Calculated properties

Crystal	Functional	log10 of the forward rate constant in s⁻¹ at 200 °C	log10 of the forward rate constant in s⁻¹ at 300 °C	log10 of the forward rate constant in s⁻¹ at 400 °C	log10 of the backward rate constant in site⁻¹ s⁻¹ at 300 °C and unit coverages
the reaction MoF3* → MoF2* + F* on Mo/Si-terminated tetragonal MoSi2(110)	harmonic transition-state theory on RPBE//rev-vdW-DF2	4.7	6.1	7.0	7.7